* famatinite-type InGa3P4 (I-42m): LDA volume 21.1 Å³ per atom